Calculated properties

Within the Bethe-Salpeter equation (on r2SCAN's bands), Cs2Al2O3(O2) in C2/m (gap: G0W0) is found to have a BSE binding energy of the lowest singlet exciton of 2.625 eV, a first bright exciton energy above S_1 of 2387 meV, an energy of the first non-dark singlet exciton relative to the lowest singlet of 0.000 meV, a total oscillator strength f_tot of the first bright exciton of 0.14 per nm³, a first bright exciton's oscillator strength in its most strongly absorbed polarisation of 0.4 per nm³ and a singlet–triplet energy gap ΔE_ST of 1139.0 meV.
Within r2SCAN+rVV10, La3Th5 in Im-3m is found to have a theoretical density of 10.12 g/cm³, a ΔE vs. competing phases of 38 meV per atom, a cohesion energy of 5.52 eV/atom and a density of states at the Fermi energy of 1.43 per eV per atom.
CaBeSi in P-6m2 was studied in r²SCAN, where its formation enthalpy equals -0.4 eV/atom.
Within r²SCAN, SrPb4Be16Ti4O29 in Cm is found to have a theoretical density of 5.64 g/cm³, a ΔE vs. competing phases of 52 meV per atom and a cohesion energy of 6.03 eV/atom.
skutterudite Sn3Ir2Te3 was studied in r²SCAN, where its high-frequency dielectric constant ε_∞ equals 16.05.
Within r²SCAN, LiNbO3-type zinc metagermanate is found to have a theoretical density of 6.52 g/cm³, a ΔE vs. competing phases of 81 meV per atom and a cohesion energy of 4.47 eV/atom.
TlAsF4 in P21/m was studied in HSE, where its high-frequency dielectric constant ε_∞ equals 2.29, its lowest zone-centre optical mode frequency equals 9 cm^-1 and its highest Γ-point phonon frequency including LO–TO splitting equals 668 cm^-1.
Within r²SCAN, Li3NiUO5 in Cm is found to have a theoretical density of 6.54 g/cm³, a ΔE vs. competing phases of 13 meV per atom and a cohesion energy of 5.39 eV/atom.
LiSrAuBiAs in P4/nmm was studied in GGA-PBEsol, where its resistivity of a square wire of width 8 nm at 300 K equals 47.6 uOhm cm.
UReB4 in Cmmm was studied in r²SCAN, where its mean atomic volume equals 10 Å^3/atom.
Li2FeTcO6 in R3 was studied in r2SCAN+U, where its mean atomic volume equals 10 Å^3/atom.
Within r²SCAN, MgC4O4 in C2/m is found to have a theoretical density of 2.31 g/cm³ and a cohesion energy of 5.91 eV/atom.